We ran r2SCAN+rVV10 on a surface O atom (bonded to 2 Ga, and to Ti of the adsorbate; 0.2 Å below the adsorbate-free surface's top heavy atom) beside intact adsorbed Ti(NMe2)4 on bare a-InGaZnO4 (at a coverage of 0.86/nm²) (remark: one small patch, and a learned potential made the glass; at best metastable, as a reacted form is lower) and found that its shortest bond length O-Ga is 1.84 Å, its longest bond length O-Ga is 2.09 Å and its bond length O-Ti (to the adsorbate) is 2.00 Å.
When the gas-phase reaction e + SnH3I → SnH2I + H⁺ + 2e is calculated with r2SCAN-D4//ωB97X-D3(BJ) (remark: not checked against measurements), the thermochemical threshold energy at 0 K is 16.56 eV.
When Al-doped monoclinic ZrO2 (P21/c) with Al on 6.25% of cation sites and charge-compensating vacancies on 1.56% of O sites (epitaxially strained to the (001) plane of the polar phase at +1% biaxial strain, in its own lowest-energy orientation, single Zr30Al2O63 SQS) is calculated with r2SCAN+rVV10 (remark: not checked against measurements), the energy relative to the polar Pca21 film is -28.0 meV per formula unit.
When the reaction GeCl2(g) + H* → GeHCl2* (insertion in a surface bond) at a surface Ge atom next to Si on H-terminated Si(001)-(2×1) (cell area 2.36 nm²) is calculated with r2SCAN+rVV10, the change in the cell's outward dipole (at the transition state, from the surface before the step) is -0.48 e Å, the Hirshfeld charge of the reacting H atom (at the transition state) is -0.09 e and the change in the cell's outward dipole (with the products adsorbed, from the surface before the step) is -0.39 e Å.
When the Si-Si bond oxidation step with HO2⁻(aq) for SiF2-Si on a (100)-like edge of a ten-atom cage cluster cut from bulk Si and terminated with H (explicit solvation by 3 extra waters, 1 molar etchant, oxidation in more than one elementary step) is calculated with ωB97M-V/C-PCM//B3LYP-D4 (remark: this method missed its lab check; the change with temperature is unreliable; rough, as its top isn't a saddle), the log10 of the Eyring rate per bond in s⁻¹ (80 °C, 1 mol/L of etchant) is 7.2.
When the reaction Ni(tmeda)Cl2* → NiCl2* + tmeda* on Ni/Si-terminated NiSi(111) (tmeda: tetramethylethylenediamine) is calculated with r2SCAN+rVV10//rev-vdW-DF2 (remark: the same calculation in rev-vdW-DF2 missed its lab check; may be bound too weakly, as this method favours another spin; the path may rise further; it probably has a faster way to split; only an estimate, as no saddle converged), the activation barrier from the adsorbed reactant is 0.39 eV and the energy of the transition state relative to the gas-phase reactant is -1.78 eV.
When As on Si's site next to N on O's site in α-quartz SiO2 (P3221) (charge 0, atom: As with 1 N at 1.66 Å and 3 O at 1.72 to 1.73 Å, part of the defect) is calculated with HSE06 ΔSCF on r2SCAN geometries (remark: such values missed their lab check), the core-level As 3d binding-energy shift (relative to As on Si's site at charge +1) is -2.50 eV.
When the gas-phase reaction e + RuH2Cl → RuH2⁺ + Cl + 2e with rearrangement of the fragment ion is calculated with CCSD(T)//ωB97X-D3(BJ) (remark: not checked against measurements; a species has a lower, rearranged form), the thermochemical threshold energy at 0 K is 10.82 eV.
When a Ga atom (neighbours O at 1.81, 1.86, 1.87 and 1.89 Å; nearest metal In at 2.92 Å; 3.98 Å from the defect) at an O vacancy (charge +1; the missing O was bonded to 1 In and 2 Ga; nearest metals Ga at 1.9 Å, In at 2.2 Å, Ga at 2.4 Å, Ga at 3.4 Å and Ga at 3.7 Å) in amorphous InGaO_x (In/Ga = 1/5) is calculated with r2SCAN (remark: not checked against measurements; a learned potential made the glass; this method's Ga and In couplings were 30 to 70% too small in two measured radicals; the isotropic part lacks core polarization; this form is never the stable one in HSE06), the isotropic ⁶⁹Ga hyperfine coupling is 71.1 MHz, the principal ⁶⁹Ga hyperfine value (smallest in size) is 68.3 MHz, the principal ⁶⁹Ga hyperfine value (middle in size) is 69.2 MHz and the principal ⁶⁹Ga hyperfine value (largest in size) is 75.7 MHz.
When the reaction RuO4 → RuO3* + O* at a full inhibitor layer of CF3COOH (bound by CF3COOH → C2O2F3* + ½ H2; 6.3 per nm²) on Ru (0001), bare (surface cell area 1.57 nm²) is calculated with r2SCAN+rVV10 (remark: not checked against measurements; the inhibitors move aside, over an unknown barrier; the top may be a constrained point on the way into the layer), the transition-state energy (relative to the separated reactants) is 2.27 eV and the shift of the transition-state energy by the inhibitor (inhibited less uninhibited surface, each at its best site) is 7.53 eV.
When 4H-SiC (P63mc) with As on 0.781% of the C sites (3.8×10²⁰ cm⁻³) (periodic array of neutral dopants, site beside 4 Si (hexagonal), at the undoped r2SCAN lattice, site symmetry 3m, no spin-orbit coupling) is calculated with r2SCAN (remark: the same calculation in HSE06 missed its lab check; another form is close in energy, and other methods may prefer it), the Fermi level above the valence band edge is 2.704 eV.
We ran ωB97M(2)//PBE0-D3(BJ) on the gas-phase reaction TaCl4(NHMe) → TaCl4 + NHMe (remark: not checked against measurements) and found that its bond dissociation enthalpy at 298 K is 338.7 kJ/mol.
We ran transition-state theory on rev-vdW-DF2//r2SCAN+rVV10 (no better than guessing on published processes) on the initial uptake of tetrakis(dimethylamido)hafnium after the inhibitor trimethoxy(phenyl)silane (100 Pa; a layer with a one-molecule gap in each cell wherever it stays) on clean W(110) compared with amorphous HfO2 with an OH density of 6.7 nm⁻² (at 10 Pa precursor) (remark: this method missed its lab check on sticking probabilities; first steps on ideal surfaces, not a film's selectivity; one patch of a glass that a learned potential made; this approach missed its lab check on selectivity; uptake on HfO2 is rough; uptake on W(110) may be too high) and found that its log10 of the uptake rate on W(110) over that on HfO2 (250 °C) is 10.9 and its log10 of the uptake rate on W(110) over that on HfO2 (350 °C) is 10.6.
We ran PBE0-D3(BJ)//ωB97X-D3(BJ) on the gas-phase dissociation SiMe2(OMe)2 → SiMe(OMe)2 + CH3 (remark: not checked against measurements) and found that its bond dissociation energy at 0 K is 3.91 eV.
When Ir on Al's site paired with one Al vacancy in Al3Ir (P63/mmc) is calculated with RPBE + transition-state theory with r2SCAN vibrations (remark: the same calculation in r2SCAN missed its lab check on diffusion in compounds; a lower path may exist; a lower form of the defect may exist; the crystal distorts easily, so it may depend on the cell), the log10 of the defect's own diffusion coefficient in cm²/s at 300 °C (in the basal plane) is -10.4.
When the reaction NHNH* → 2 NH* on Ir(111) is calculated with rev-vdW-DF2 (remark: not checked against measurements), the reaction energy (each species adsorbed separately) is -1.52 eV.
We ran ωB97M-V//ωB97X-D3(BJ) on the gas-phase dissociation RuO3F → RuO2F + O (remark: not checked against measurements; unsure, as CCSD(T) disagrees) and found that its bond dissociation energy at 0 K is 2.86 eV.
We ran ωB97M-V/SMD//B3LYP-D4 on Si–Cl cleavage of Si(OH)3-Cl by F⁻ (in water) (3 additional explicit water molecules, 1 M etchant, associative mechanism) (remark: this method missed its lab check; the change with temperature is unreliable) and found that its Gibbs energy barrier at 80 °C (largest rise from the reactants or any minimum reached first) is 35.8 kJ/mol and its log10 of the Eyring rate per bond in s⁻¹ (80 °C, 1 mol/L of etchant) is 7.6.
When the reaction Si-H* + Ru(chd)(CO)3 → Si-Ru(CO)3(chd·H)* (Ru(chd)(CO)3 = tricarbonyl(1,3-cyclohexadiene)ruthenium) on H-passivated Si(100)-2×1 with each dimer atom bonded to one H (surface cell area 1.18 nm²) is calculated with r2SCAN+rVV10 (remark: not checked against measurements), the reaction energy (from the separated reactants to the adsorbed products) is -0.17 eV.
We ran r2SCAN on r2SCAN+rVV10 geometries on an unsupported (001) nanosheet comprising 6 cationic layers of orthorhombic Pca21-HfO2 ([001] polar axis, 1×2 in-plane cell, 2 × (OH⁻ added to the positive side, H⁺ to the negative side), 1 × Hf→Be substitution and 1 × O vacancy in each 52 Å² cell, dopants at mid-thickness) (remark: not checked against measurements; the doped film is only metastable) and found that its solution energy (taking up wurtzite BeO and giving off monoclinic HfO2) is 1.990 eV per Be.
We ran B2GP-PLYP-D3(BJ)//ωB97X-D3(BJ) on the gas-phase ion-pair formation e⁻ + Ru(tBu-dad) → Ru⁺ + tBu-dad⁻ + e⁻ (tBu-dad: 1,4-di-tert-butyl-1,4-diazabutadiene) (remark: not checked against measurements; a ground state's spin is unsure; an atom's spin-orbit lowering may be too small) and found that its thermochemical threshold energy at 0 K is 9.56 eV.
We ran PBEsol on ZnO (wurtzite), Al content 12.5% of cation sites, compensating cation vacancies 6.25% of cation sites (zero pressure, one Zn39Al6O48 SQS, single-domain state) (remark: not checked against measurements) and found that its piezoelectric constant e33 is 1.26 C/m², its piezoelectric constant e31 is -0.63 C/m², its piezoelectric constant e15 is -0.45 C/m² and its piezoelectric constant e31,f of a clamped film is -1.24 C/m².
We ran ωB97M-V//ωB97X-D3(BJ) on gaseous SiH2Et (name: ethyldihydridosilicon) (remark: not checked against measurements) and found that its vertical ionization energy is 7.92 eV, its adiabatic ionization energy is 6.93 eV, its vertical electron affinity is 0.71 eV and its anion vertical detachment energy is 1.72 eV.
When Zn on the Co site at the Σ11 (113)[1-10] symmetric tilt grain boundary in fluorite CoSi2 (Γ = 1/0.94 atoms/nm²) is calculated with r2SCAN (remark: not checked against measurements), the segregation energy from a substitutional site in bulk CoSi2 (negative if bound) (most stable site) is -0.35 eV.